Calculated properties

SrCu2Sn2 [C2/m] was studied in WC, where its electronic DOS in a window of about ±0.2 eV centered on the Fermi energy equals 0.394 states/eV per atom. Mo6B3C [Amm2, No. 38] (under biaxial strain of -1.5% in the (001) plane) was studied in DFT (LDA), where its electronic DOS in a window of about ±0.2 eV centered on the Fermi energy equals 0.496 states/eV per atom, its energy difference ΔE with respect to the unstrained lattice equals 5.925 meV atom⁻¹ and its average in-plane normal stress (+ tensile, − compressive) equals -5.742 GPa. Within vdW-DF2, Sc2Ni2Pb [Immm, No. 71] is found to have an electronic DOS in a window of about ±0.2 eV centered on the Fermi energy of 0.639 states/eV per atom. Within vdW-DF-cx, CuHf2Bi3 [P-4m2, No. 115] is found to have an electronic DOS in a window of about ±0.2 eV centered on the Fermi energy of 0.587 states/eV per atom, a Voigt–Reuss–Hill shear modulus of 36.68 GPa, a VRH Young's modulus of 97.05 GPa, an elastic stiffness constant C11 of 119.7 GPa, an elastic stiffness constant C12 of 92.00 GPa and an elastic stiffness constant C13 of 61.79 GPa. Within hybrid DFT (HSE06), Cu2SnO3 [Imm2] is found to have an electronic DOS in a window of about ±0.2 eV centered on the Fermi energy of 0.079 states/eV per atom. Within r²SCAN+SOC, AuCuGaAl [Cmme, No. 67] (keeping the IrCuGaAl lattice) is found to have an electronic DOS in a window of about ±0.2 eV centered on the Fermi energy of 0.350 states/eV per atom. Hf4AlP [I422, No. 97] was studied in r²SCAN+D3(BJ), where its electronic DOS in a window of about ±0.2 eV centered on the Fermi energy equals 0.333 states/eV per atom. Ta3Zr3CN2 [P3m1, No. 156] was studied in HSE12+SOC, where its electronic DOS in a window of about ±0.2 eV centered on the Fermi energy equals 0.238 states/eV per atom. Within r²SCAN+D3(BJ), Ba2Bi3 [Immm, No. 71] is found to have an electronic DOS in a window of about ±0.2 eV centered on the Fermi energy of 0.419 states/eV per atom. Within DFT (r2SCAN), BaNi2P2 [I4/mmm, No. 139] (under biaxial strain of +2.4% in the (001) plane) is found to have an electronic DOS in a window of about ±0.2 eV centered on the Fermi energy of 0.659 states/eV per atom, an energy difference ΔE with respect to the unstrained lattice of 7.549 meV atom⁻¹ and an average in-plane normal stress (+ tensile, − compressive) of 2.706 GPa. TaMoNiPt [Pmmm, No. 47] was studied in DFT (LDA), where its electronic DOS in a window of about ±0.2 eV centered on the Fermi energy equals 0.737 states/eV per atom and its mean magnitude of the group velocity on the Fermi surface equals 3.890 10⁵ m/s. Bi2AsS [R-3m] was studied in DFT-PBEsol, where its electronic DOS in a window of about ±0.2 eV centered on the Fermi energy equals 0.456 states/eV per atom, its mean magnitude of the group velocity on the Fermi surface equals 8.961 10⁵ m/s, its elastic stiffness constant C11 equals 88.21 GPa, its elastic stiffness constant C12 equals 49.36 GPa, its elastic stiffness constant C13 equals 63.62 GPa and its elastic stiffness constant C33 equals 113.5 GPa.